We ran PBE on tetragonal TaW (P4/nmm, No. 129) and found that its ΔH_f is -0.1 eV per atom.

We ran SCAN on trigonal ordered ReS1.5Se0.5 (P3m1, No. 156) (remark: doubtful: it includes the strain energy of another functional's geometry) and found that its ΔH_f is -0.2 eV per atom.